We ran PBE on a (001) film of Mg2Zn (about 10 Å thick ({0001} on the underlying hexagonal axes), with Ag for the outermost Mg) (remark: doubtful) and found that its density of states within about 0.2 eV of the Fermi level is 0.379 states/eV per atom.
When the (010) surface of TiVO4 (Cmmm) (13.1 Å film) is calculated with PBE, the density of states within about 0.2 eV of the Fermi level is 0.370 states/eV per atom, the spin polarisation near the Fermi level is 99.96 % and the largest spin moment on one atom is 0.843 μB.
We ran PBE on the (110) surface of NbRu2Al (P4/mmm) (4.4 Å film) (remark: doubtful) and found that its density of states within about 0.2 eV of the Fermi level is 0.989 states/eV per atom.
We ran r2SCAN on a (111) film of TiPt3 (about 9 Å thick) and found that its density of states within about 0.2 eV of the Fermi level is 0.463 states/eV per atom.
When Ga2Al2N3P (P3m1) is calculated with LDA, the density of states within about 0.2 eV of the Fermi level is 0.063 states/eV per atom.
When In1 La2 Ni2 (P4/mbm) is calculated with PBEsol, the density of states within about 0.2 eV of the Fermi level is 0.660 states/eV per atom.
When a Ni2 Pt1 Si6(11-20) slab (P-3m1) (5.9 Å slab) is calculated with PBEsol, the density of states within about 0.2 eV of the Fermi level is 0.509 states/eV per atom.
When a Cu1 O1(101) slab (P4_2/mmc) (10.1 Å slab) is calculated with PBE+D3(BJ), the density of states within about 0.2 eV of the Fermi level is 0.601 states/eV per atom.
When a free-standing 2D crystal of Cu1 Se1 (P4/nmm) (1-layer slab) is calculated with LDA, the density of states within about 0.2 eV of the Fermi level is 0.685 states/eV per atom.
When a Ba2 N1(11-20) slab (R-3m) (6.0 Å slab) is calculated with r2SCAN+D3(BJ)+SOC, the density of states within about 0.2 eV of the Fermi level is 0.546 states/eV per atom.
We ran PBE on a (311) film of Rh (about 11 Å thick, with Pt for the outermost Rh) and found that its density of states within about 0.2 eV of the Fermi level is 1.374 states/eV per atom.
We ran PBE on an ordered Hf0.5Zr0.5Se2(11-20) slab (R-3m) (7.5 Å slab) (remark: doubtful) and found that its density of states within about 0.2 eV of the Fermi level is 0.278 states/eV per atom.
We ran LDA on the (111) surface of Ni (Fm-3m) (8.1 Å film) and found that its density of states within about 0.2 eV of the Fermi level is 1.905 states/eV per atom, its spin polarisation near the Fermi level is -81.25 % and its largest spin moment on one atom is 0.652 μB.
When a Ga2 In2 K1(100) slab (I4/mmm) (11.5 Å slab) is calculated with LDA (remark: doubtful), the density of states within about 0.2 eV of the Fermi level is 0.444 states/eV per atom.
When a FeB-type TiSi(010) slab (Pnma) (3.6 Å slab) is calculated with PW91, the density of states within about 0.2 eV of the Fermi level is 0.853 states/eV per atom.
When an Ag2 Sn2 Sr1(100) slab (I4/mmm) (4.6 Å slab) is calculated with LDA (remark: doubtful), the density of states within about 0.2 eV of the Fermi level is 0.718 states/eV per atom.